Q: What does r2SCAN+rVV10 give for GeP2 (Pbam, #55)?
A: The layer thickness between outermost atomic planes is 5.62 angstrom, the interlayer d-spacing of the bulk is 7.24 angstrom and the minimum interatomic separation between neighbouring layers is 3.21 angstrom.

Q: What does r2SCAN+rVV10 give for H2Mg5O6 (P-3m1, #164)?
A: The layer thickness between outermost atomic planes is 13.69 angstrom, the lattice strain on going from bulk to free-standing monolayer is 0.0 %, the interlayer d-spacing of the bulk is 14.55 angstrom and the minimum interatomic separation between neighbouring layers is 1.92 angstrom.

Task: estimate the r2SCAN+rVV10 result for C7H4CoO2S (C2/c).
Answer: layer thickness between outermost atomic planes 13.20 angstrom, interlayer d-spacing of the bulk 13.55 angstrom and minimum interatomic separation between neighbouring layers 2.25 angstrom

Q: What does r2SCAN+rVV10 give for C16H12CoN8 (P-1, #2)?
A: The layer thickness between outermost atomic planes is 4.90 angstrom, the interlayer d-spacing of the bulk is 5.95 angstrom and the minimum interatomic separation between neighbouring layers is 2.16 angstrom.

Q: What does r2SCAN+rVV10 give for As2FeO (Pmc2_1, #26)?
A: The layer thickness between outermost atomic planes is 5.08 angstrom, the interlayer d-spacing of the bulk is 7.40 angstrom and the minimum interatomic separation between neighbouring layers is 3.39 angstrom.

Q: What does r2SCAN+rVV10 give for CH5MnO4P (Pnma, #62)?
A: The layer thickness between outermost atomic planes is 7.85 angstrom, the lattice strain on going from bulk to free-standing monolayer is 0.0 %, the interlayer d-spacing of the bulk is 8.49 angstrom and the minimum interatomic separation between neighbouring layers is 2.46 angstrom.

Task: estimate the r2SCAN+rVV10 result for CaGe2P2 (R-3m).
Answer: layer thickness between outermost atomic planes 6.31 angstrom, lattice strain on going from bulk to free-standing monolayer -2.5 %, interlayer d-spacing of the bulk 8.12 angstrom and minimum interatomic separation between neighbouring layers 2.99 angstrom

Task: estimate the r2SCAN+rVV10 result for AlSSi (R-3m, #166).
Answer: layer thickness between outermost atomic planes 7.64 angstrom, lattice strain on going from bulk to free-standing monolayer 0.0 %, interlayer d-spacing of the bulk 10.85 angstrom and minimum interatomic separation between neighbouring layers 3.86 angstrom

Q: What does r2SCAN+rVV10 give for AuBa6P2 (C2/m, #12)?
A: The layer thickness between outermost atomic planes is 3.46 angstrom, the interlayer d-spacing of the bulk is 7.61 angstrom and the minimum interatomic separation between neighbouring layers is 4.67 angstrom.

Task: estimate the r2SCAN+rVV10 result for CrTe4Ti (C2/m, #12).
Answer: layer thickness between outermost atomic planes 3.45 angstrom, interlayer d-spacing of the bulk 6.50 angstrom and minimum interatomic separation between neighbouring layers 3.82 angstrom

Q: What does r2SCAN+rVV10 give for BSe (R3m)?
A: The layer thickness between outermost atomic planes is 3.58 angstrom, the lattice strain on going from bulk to free-standing monolayer is 0.0 %, the interlayer d-spacing of the bulk is 7.18 angstrom and the minimum interatomic separation between neighbouring layers is 4.05 angstrom.

Task: estimate the r2SCAN+rVV10 result for Br2C2CeY (Cm, #8).
Answer: layer thickness between outermost atomic planes 6.77 angstrom, lattice strain on going from bulk to free-standing monolayer 0.0 %, interlayer d-spacing of the bulk 9.91 angstrom and minimum interatomic separation between neighbouring layers 3.86 angstrom

Task: estimate the r2SCAN+rVV10 result for C6H4CuN6O4 (C2/m, #12).
Answer: layer thickness between outermost atomic planes 11.18 angstrom, interlayer d-spacing of the bulk 8.94 angstrom and minimum interatomic separation between neighbouring layers 2.45 angstrom

Task: estimate the r2SCAN+rVV10 result for C2H8NNaO6P2 (P-1, #2).
Answer: layer thickness between outermost atomic planes 8.71 angstrom, interlayer d-spacing of the bulk 8.62 angstrom and minimum interatomic separation between neighbouring layers 1.52 angstrom

Task: estimate the r2SCAN+rVV10 result for BaSr2Pd (Cmcm).
Answer: layer thickness between outermost atomic planes 4.60 angstrom, interlayer d-spacing of the bulk 7.16 angstrom and minimum interatomic separation between neighbouring layers 4.43 angstrom

Task: estimate the r2SCAN+rVV10 result for In2STe2 (C2/m, #12).
Answer: layer thickness between outermost atomic planes 4.79 angstrom, interlayer d-spacing of the bulk 6.77 angstrom and minimum interatomic separation between neighbouring layers 3.16 angstrom

Q: What does r2SCAN+rVV10 give for AgNSr6 (C2/m, #12)?
A: The layer thickness between outermost atomic planes is 3.75 angstrom, the interlayer d-spacing of the bulk is 6.14 angstrom and the minimum interatomic separation between neighbouring layers is 4.30 angstrom.

Task: estimate the r2SCAN+rVV10 result for IrTe4V (Cm, #8).
Answer: layer thickness between outermost atomic planes 3.73 angstrom, interlayer d-spacing of the bulk 6.28 angstrom and minimum interatomic separation between neighbouring layers 3.70 angstrom

Q: What does r2SCAN+rVV10 give for SbSnTe4 (C2/m, #12)?
A: The layer thickness between outermost atomic planes is 3.56 angstrom, the interlayer d-spacing of the bulk is 6.02 angstrom and the minimum interatomic separation between neighbouring layers is 3.27 angstrom.

Q: What does r2SCAN+rVV10 give for AlGeI (Cmcm, #63)?
A: The layer thickness between outermost atomic planes is 7.54 angstrom, the interlayer d-spacing of the bulk is 10.58 angstrom and the minimum interatomic separation between neighbouring layers is 4.23 angstrom.

Q: What does r2SCAN+rVV10 give for MnPSe3 (R-3, #148)?
A: The layer thickness between outermost atomic planes is 3.40 angstrom, the lattice strain on going from bulk to free-standing monolayer is 0.0 %, the interlayer d-spacing of the bulk is 6.69 angstrom and the minimum interatomic separation between neighbouring layers is 3.91 angstrom.

Task: estimate the r2SCAN+rVV10 result for AlSeSn (R-3m, #166).
Answer: layer thickness between outermost atomic planes 8.48 angstrom, lattice strain on going from bulk to free-standing monolayer 0.0 %, interlayer d-spacing of the bulk 11.72 angstrom and minimum interatomic separation between neighbouring layers 4.01 angstrom

Task: estimate the r2SCAN+U+rVV10 result for CoH2O2 (C2/m, #12).
Answer: layer thickness between outermost atomic planes 4.01 angstrom, lattice strain on going from bulk to free-standing monolayer -0.5 %, interlayer d-spacing of the bulk 4.53 angstrom and minimum interatomic separation between neighbouring layers 1.89 angstrom

Task: estimate the r2SCAN+rVV10 result for O13Sc2Se5 (P-1, #2).
Answer: layer thickness between outermost atomic planes 10.27 angstrom, interlayer d-spacing of the bulk 10.24 angstrom and minimum interatomic separation between neighbouring layers 2.84 angstrom